crystal & space group & system & functional & remark & result \\
\hline
non-crystalline In–Ga–Zn oxide with [In]:[Ga]:[Zn] = 10:1:1 & - & In atom (bonded to 5 O; 2.22 Å from the defect) at an O vacancy (charge +2; the missing O was bonded to 2 In and 1 Zn; nearest metals Zn at 1.9 Å, In at 2.2 Å, In at 2.3 Å, In at 3.2 Å and In at 3.5 Å) & DFT (r2SCAN) & not checked against measurements; a learned potential made the glass; without the cell's charged background, about 0.2 eV higher per unit of positive charge; with the core hole its sign may differ & In 1s binding energy shift without final-state effects, relative to the In average in the defect-free film 0.64 eV; initial-state ΔBE(In 1s) vs. the same atom without the defect 0.47 eV \\
the aqueous oxidation of the Si-Si bond of SiF3-SiH(SiH3)2 (a cluster model of silicon) by HO2⁻ & - & 3 further explicit waters, etchant at 1 mol/L, multistep oxidation & r²SCAN-D4/SMD//B3LYP-D4 & this method missed its lab check; the change with temperature is unreliable; another path, with a much lower barrier, may be taken instead & log10(k$_{Eyring}$/s⁻¹) per bond at 80 °C with 1 mol/L etchant 8.6 \\
vapor-phase conversion of TaCl$_{5}$ and Ga(CH$_{3}$)$_{3}$ into Ta(CH$_{3}$)Cl$_{4}$ and Ga(CH$_{3}$)$_{2}$Cl by exchange of ligands & - & - & PBE0-D3(BJ)//ωB97X-D3(BJ) & not checked against measurements & 298 K enthalpy of the transition structure for elementary step 1 of 2 on the singlet PES relative to infinitely separated reactants -20.0 kJ mol⁻¹ \\
CaF$_{2}$(111) & - & ligand transfer F* + Sn(acac)2 → acac* + SnF(acac), which hands acac to a top Ca atom (originally bonded to 7 F), 1.52 nm² slab cell & rev-vdW-DF2//r²SCAN+rVV10 & not checked against measurements & reactant adsorption energy before reaction (negative means binding) -0.84 eV; reaction energy ΔE = E(separated products) − E(separated reactants) 0.30 eV; ΔE from separated reactants to adsorbed products, prior to desorption -0.85 eV; product desorption energy 1.15 eV \\
silicon (111) surface, initially bare with a (2×2) adatom and rest-atom structure, with 11.7 × 10¹⁴ Cl atoms/cm² adsorbed & - & 1.53 nm² slab cell & r²SCAN+rVV10 & a rebuilt layer, which a real surface needn't reach; from a provisional projection & mean Si–Si back-bond ICOHP before modification (intact bonds, lifted surface Si bonded to 3 added Cl) -4.29 eV; post-modification mean ICOHP of intact back-bonds to Si, for lifted surface Si bonded to 3 added Cl -4.99 eV \\
NH$_{2}$/NH-terminated β-Si$_{3}$N$_{4}$(0001) (6.0 NH$_{2}$ nm⁻², 6.0 NH nm⁻²) & - & band of the antisymmetric Si-O stretch of O bonded to C and Si (mixed with the skeletal bend at Si bonded to C, N and two O; one mode per cell) at the reacting site after the step N-H* + Si(nPr)(OMe)3 → N-Si(nPr)(OMe)2* + MeOH, 1.5 nm² per periodic cell & rev-vdW-DF2 & the product may have lower forms & avg. bond length (stretching bonds) 1.662 angstrom \\
hydroxylated monoclinic HfO2(-111), with 2.3 terminal OH and 2.3 bridging OH per nm² & - & Hf atom (in C9H23HfN3; bonded to 3 N, and to 2 O of the surface) of the adsorbed product of the step O-Hf(NEtMe)3* + O → O-Hf(NEtMe)2(NMeCHMe)* + OH (earlier: Hf(NEtMe)4 binds at O-H and loses NEtMe as HNEtMe), coverage 0.76 per nm² & r²SCAN ΔSCF on r²SCAN+rVV10 geometries & its lab check passed, but had no case like this; its calibration, in a metal, may not carry over; the product may have lower forms; less sure for a transition metal in a compound & Hf 4f7/2 core-level binding energy (CLBE, from the surface's pre-adsorption vacuum level, aligned to one measured peak) 20.28 eV \\
amorphous ternary oxide containing indium and zinc in a mole ratio of 1 to 5 & - & O atom (bonded to 1 In and 3 Zn; 3.44 Å from the defect) at interstitial H (charge -1; as a hydroxyl; nearest metals Zn at 2.4 Å, Zn at 2.4 Å, Zn at 2.7 Å, Zn at 2.7 Å and Zn at 3.0 Å) & DFT (r2SCAN) & not checked against measurements; a learned potential made the glass; it may ionize in a larger cell; metals trap two of the electrons, and in HSE06 such forms are almost never as stable as charge +1; includes a lasting rearrangement of the glass; without the cell's charged background, about 0.2 eV higher per unit of positive charge; with the core hole its sign may differ & O 1s binding energy shift without final-state effects, relative to the O average in the defect-free film 0.11 eV; initial-state ΔBE(O 1s) vs. the same atom without the defect 0.13 eV \\
rhombohedral AlLaO$_{3}$ & R$\bar{3}$c, No. 167 & Mg$_\text{Al}$–Vac$_\text{Al}$ center, lowest-energy configuration for each charge state & hybrid DFT (HSE06) & rough, as the host's stress is far from linear; not checked against measurements & lowest diagonal component of the elastic dipole tensor in its principal axes, for charge state -2 and a Fermi level at the valence band edge (positive if it swells the crystal) 3.7 eV; middle principal elastic dipole moment at charge -2, Fermi level at VBM (sign convention: positive expands the crystal) 21.6 eV; maximum eigenvalue of the elastic dipole tensor P$_{ij}$ for q = -2 and E$_{F}$ = E$_{VBM}$ (positive = expansive) 24.9 eV \\
α-quartz SiO2 & P3221 & Al on Si's site next to interstitial H, net spin 0 μB at charge 0 and 1 μB at charge -1 & HISS & one charge is never the lowest (negative U); one vibration describes it poorly; from an extrapolated curve; such values missed their lab check & Huang–Rhys factor S for relaxation in charge state -1 from the geometry of charge state 0 100 \\
monoclinic O$_{2}$Zr & - & Ca$_\text{Zr}$–Ta$_\text{Zr}$ center, charge -2, spin 1/2, about C1 symmetry, nucleus: Zr with 7 O at 2.07 to 2.27 Å, 3.46 Å from the atom with the most spin & r²SCAN on HSE06 geometries & not checked against measurements & quadrupolar coupling constant of ⁹¹Zr -19.9 MHz \\
solid Rh2(C11H19N2)4 (C11H19N2 has SMILES CC(C)(C)c1cc(C(C)(C)C)[n-]n1) & - & crystal of discrete molecules packed in C2/c, 2 f.u. in the primitive cell & r²SCAN+rVV10//rev-vdW-DF2 & the same calculation in rev-vdW-DF2 missed its lab check on differences between like compounds; melting and decomposition are ignored & base-10 logarithm of the vapor pressure in Pa at 25 °C -14.2; base-10 logarithm of the vapor pressure in Pa at 275 °C 0.5; base-10 logarithm of the vapor pressure in Pa at 325 °C 1.9; base-10 logarithm of the vapor pressure in Pa at 375 °C 3.1; solid–vapour equilibrium temperature at 1 Torr 608 K \\
the gas-phase dissociative ionization e⁻ + V(OH)(OEt)3 → V(OH)(OEt)2⁺ + OEt + 2 e⁻ & - & - & B2GP-PLYP-D3(BJ)//ωB97X-D3(BJ) & not checked against measurements; a structure keeps a stray imaginary mode & thermochemical threshold at 0 K 10.11 eV \\
zinc-blende CdTe & F$\bar{4}$3m, No. 216 & Sn$_\text{Cd}$, charge 0, atom: Te with 3 Cd at 2.83 Å and 1 Sn at 3.06 Å, 3.1 Å from the defect & PBEsol ΔSCF on r²SCAN geometries & such values missed their lab check, which had only other elements & Te 3d BE shift vs. pristine crystal -0.22 eV \\
Os2Al3 & I4/mmm & free-standing 0.75 nm diameter [100] nanowire, 10 atoms per repeat, as Al6Os4, 300 K, current along the wire & PBEsol on rescaled r²SCAN geometries & not checked against measurements; functionals differ widely on its moments & ballistic conductance 5.41 G₀; conductance per unit cross-section in the ballistic limit 0.953 ×10¹⁵ S/m²; ratio of ballistic conductance per cross-sectional area to that of the bulk 1.71; ratio of electrical conductivity to that of the bulk for a common constant relaxation time 1.03; relative contribution of the majority spin channel to the total ballistic conductance 55 % \\
non-crystalline In–Ga–Zn oxide with [In]:[Ga]:[Zn] = 1:4:1 & - & O atom (bonded to 3 Ga; 2.74 Å from the defect) at an O vacancy holding two H (charge 0; as two H on metals; the missing O was bonded to 1 In, 1 Ga and 1 Zn; nearest metals Ga at 1.7 Å, Zn at 2.1 Å, In at 2.3 Å, Ga at 3.3 Å and Ga at 3.7 Å) & LAK on r²SCAN geometries & such values missed their lab check; a learned potential made the glass & ¹⁷O quadrupolar coupling constant C_Q 5.78 MHz \\